Computed values

The (100) face of tetragonal KLiTe2Zn (I-4m2) (t_film = 17.3 Å) was studied in DFT-r2SCAN, where its theoretical band gap equals 1.71 eV. Within HSE12s, trigonal NaRhS2 (P-3m1) is found to have a theoretical band gap of 2.38 eV. Within DFT (LDA), the (110) face of tetragonal vanadium monophosphide (I41md) (t_film = 13.3 Å) is found to have a theoretical band gap of 0.00 eV. rhombohedral GaInP2 (R-3m) was studied in DFT-HSE06, where its theoretical band gap equals 0.60 eV. As measured, Ga0.5In0.5P (alloy, F-43m) has a band gap of 1.9 eV (298 K, direct, random alloy (disordered Ga/In)). The (100) face of monoclinic C5Nb2Ti3 (C2/m) (t_film = 4.4 Å) was studied in HISS, where its theoretical band gap equals 0.00 eV. hexagonal Rh3SrZn2 (P6/mmm) was studied in LDA (VWN), where its theoretical band gap equals 0.00 eV. Within HSE12s, tetragonal NbTiV (P4/nmm) is found to have a theoretical band gap of 0.00 eV. A (001) surface slab of GeS2Sc3 (slab thickness ca. 11 Å, Miller indices {110} in the underlying cubic lattice, Al substitution at the outermost Sc positions) was studied in HSE12s, where its theoretical band gap equals 0.00 eV. Within HISS, the (001) face of beta-osmium tetraphosphide (t_film = 11.7 Å) is found to have a theoretical band gap of 1.33 eV. When bulk OsP4 (h, triclinic, P-1) is measured, the band gap is 0.6 eV (powder, 450 to 500 K, thermal gap, twice the resistivity activation energy, resistivity vs temperature). The (11-20) face of rhombohedral CaFNSr (R3m) (t_film = 7.2 Å) was studied in DFT-HSE06, where its theoretical band gap equals 1.40 eV. Within DFT-PBEsol, BaSr2S3 (C2/c) is found to have a theoretical band gap of 2.18 eV. Within DFT-HSE06, orthorhombic AlBTa (Cmcm) is found to have a theoretical band gap of 0.00 eV. A (100) surface slab of CaCo2Si2 (approximately 10 Å thick, with Zn on the outermost Co sites) was studied in PBEsol+DMFT, where its theoretical band gap equals 0.00 eV. The (110) face of tetragonal Ca5GeZn4 (P4/mmm) (t_film = 10.1 Å) was studied in DFT-HSE06, where its theoretical band gap equals 0.00 eV. Within DFT-HSE06, the (11-20) surface of KOsF6 (R-3) (3.8 Å film) is found to have a theoretical band gap of 3.76 eV. A (110) surface slab of CaPd5Sc4 (film thickness ~9 Å, plane indexed on the ordered lattice, Sr replacing the outermost Ca atoms) was studied in DFT-HSE06, where its theoretical band gap equals 0.00 eV.